Si–H bond scission by HF2⁻(aq) in the Si(OSiH3)2(SiH3)–H cluster representing the native oxide of Si (3 extra explicit H2O, [etchant] = 1 M, associative pathway) was studied in ωB97M-V/SMD//B3LYP-D4 (remark: this method missed its lab check; a lower path may exist), where its free energy of activation ΔG_act (25 °C, max. rise from reactants or any prior minimum) equals 94.7 kJ/mol, its log10 of the Eyring rate constant per bond (s⁻¹) at 25 °C and 1 M etchant equals -3.8 and its base-10 logarithm of the second-order rate constant per bond in L/(mol·s) from the Eyring equation at 25 °C and infinite dilution equals -3.8.
Within LC-ωPBE-D3(BJ)/SMD//B3LYP-D4, the aqueous oxidation of the Si-C bond of SiF3-CH3 (a cluster model of a low-k organosilicate) by peracetic acid (explicit solvation by 3 extra waters, 1 molar etchant, oxidation in more than one elementary step) (remark: this method missed its lab check) is found to have a free energy of activation ΔG_act (25 °C, max. rise from reactants or any prior minimum) of 158.2 kJ/mol and a log10 of the Eyring rate constant per bond (s⁻¹) at 25 °C and 1 M etchant of -14.9.